Calculations on the (010) BaSeS surface [Cc] (d_slab = 9.9 Å) with PBE+D3 yield a CBM depth below vacuum of 3.26 eV. With WC, we obtain for a 2D sheet of α-tin monoxide [P4/nmm] (3-layer) a CBM depth below vacuum of 3.81 eV. Experimentally, SnO (P4/nmm) has an electron affinity of 3.8 eV (printed film about 4 nm thick, UPS). Calculations on the (010) orthorhombic lead chloride surface (d_slab = 6.7 Å) with HSE06@PBE yield a CBM depth below vacuum of 4.24 eV. With PBEsol+D3, we obtain for the (110) face of cadmium telluride (CdTe) (d_slab = 13.8 Å) a CBM depth below vacuum of 3.93 eV. In the lab, CdTe (zinc blende, F-43m) shows an electron affinity of 4.28 eV (300 K). Calculations on the (11-20) AlB2P3 surface [P3m1] (d_slab = 6.8 Å) with RPBE yield a CBM depth below vacuum of 4.43 eV. With LDA+U, we obtain for a 2D sheet of H2NiO2 [P-3m1] (2-layer) a CBM depth below vacuum of 1.39 eV. Calculations on the (110) half-Heusler lithium zinc phosphide surface (d_slab = 6.1 Å) with PBE0@PBE yield a CBM depth below vacuum of 2.95 eV. With GGA-PBE, we obtain for a 2D sheet of ordered Hf0.5Zr0.5Se2 [C2/m] (2-layer) a CBM depth below vacuum of 5.15 eV. With HSE06+D4, we obtain for the (101) surface of ZnGa2S4 [I-42m] (9.3 Å film) a CBM depth below vacuum of 3.80 eV. With RPBE, we obtain for the (11-20) face of CuTaO3 (copper tantalum oxide) [R-3c] (d_slab = 10.3 Å) a CBM depth below vacuum of 4.17 eV. With DFT-LDA, we obtain for the (010) ordered Sn0.5Si0.5O2 surface [Cmmm] (d_slab = 12.9 Å) a CBM depth below vacuum of 6.11 eV. With r2SCAN+D3(BJ), we obtain for the (11-20) Cd2AsCl surface [P3m1] (d_slab = 4.5 Å) a CBM depth below vacuum of 3.61 eV. With HSE, we obtain for the (10-10) surface of Ge3Sn [P-3m1] (7.2 Å film, hydrogen-capped) a CBM depth below vacuum of 3.50 eV. With PBE+D3(BJ), we obtain for a 2D sheet of ordered InTe0.5Se0.5 [R3m] (2-layer) a CBM depth below vacuum of 4.34 eV. Calculations on the (11-20) AlBP2 surface [P3m1] (d_slab = 13.9 Å) with GGA-PBE yield a CBM depth below vacuum of 4.12 eV. Calculations on a 2D sheet of InSbSeTe2 [R3m] (1 layer thick) with revPBE+D3 (remark: doubtful) yield a CBM depth below vacuum of 4.59 eV. Calculations on a sheet of Sc3Sb2AsSe3Te6 with WC (remark: doubtful) yield a CBM depth below vacuum of 4.99 eV. With HSE06@PBE, we obtain for the (010) surface of SnGeO4 [Cmmm] (6.6 Å film) a CBM depth below vacuum of 6.19 eV. Calculations on the (311) cubic strontium fluoride surface [Fm-3m] (d_slab = 8.8 Å) with r2SCAN+D3(BJ)-ATM yield a CBM depth below vacuum of 0.96 eV. Calculations on a 2D sheet of MoW2S3Se3 [Cm] (2-layer) with r2SCAN+rVV10 (remark: doubtful) yield a CBM depth below vacuum of 3.72 eV. With SCAN, we obtain for the (010) Ga2AlB3N6 surface [Cm] (d_slab = 12.9 Å) (remark: doubtful: the cells may differ in a second way, such as a distortion that only some of them made, so their differences needn't come from the stated change) a CBM depth below vacuum of 2.96 eV. With r²SCAN, we obtain for a sheet of SbGaSe2Te [R3m] (1 layer) (remark: doubtful) a CBM depth below vacuum of 4.27 eV. Calculations on the (11-20) face of lithium aluminum disulfide (LiAlS2) [P3m1] (d_slab = 11.3 Å) with revPBE yield a CBM depth below vacuum of 3.52 eV. With HSE06@PBE, we obtain for the (010) face of SrCaSi (strontium calcium silicide) [Pnma] (d_slab = 9.8 Å) a CBM depth below vacuum of 2.33 eV. Calculations on the (001) surface of scheelite-type NaO4I [I41/a] (8.8 Å film) with SCAN yield a CBM depth below vacuum of 5.96 eV. With GGA-PBEsol, we obtain for a neutral Hf vacancy (next to 1 S and 5 Se) in a sheet of HfSSe (27-atom cell) (remark: doubtful) a CBM depth below vacuum of 4.86 eV. Calculations on the (110) LaSO surface [Cmce] (d_slab = 5.4 Å) with HSE06@PBE yield a CBM depth below vacuum of 1.41 eV. Calculations on a (100)-oriented film of silica (SiO2) (~8 Å thick) with HSE06@PBE yield a CBM depth below vacuum of 3.52 eV. With GGA-PBEsol, we obtain for the (11-20) 2H delafossite copper aluminum oxide surface (d_slab = 4.3 Å) a CBM depth below vacuum of 3.33 eV. Calculations on a sheet of rucklidgeite (PbBi2Te4) [R-3m] (1 layer) with HSE yield a CBM depth below vacuum of 4.29 eV. Calculations on the (11-20) surface of InBP2 [R3m] (5.4 Å film) with GGA-PBEsol yield a CBM depth below vacuum of 4.09 eV. Calculations on the (11-20) surface of CsKBr2 [R-3m] (7.5 Å film) with GGA-PBE yield a CBM depth below vacuum of 1.70 eV.